We ran rev-vdW-DF2 on IrF₆(ads) on (Al,Ir)-terminated IrAl(110) (Ir precoverage = 15.6 atoms/nm²) (1.02 nm² cell) and found that its shortest F–Ir bond length between adsorbate and surface is 2.11 Å and its longest Ir–F bond in the adsorbed species is 2.01 Å.